Task: estimate the vdW-DF2 result for RbAgC₂ (P4/mmm, #123).
Answer: lowest ω_opt(Γ) (< 0 if imaginary) 42.02 cm^-1

Q: What does MACE-MPA-0 (machine-learned potential) give for Zr2CoNi (P21/m) (-0.5% biaxial strain in the (001) plane)?
A: The lowest ω_opt(Γ) (< 0 if imaginary) is 72.61 cm^-1.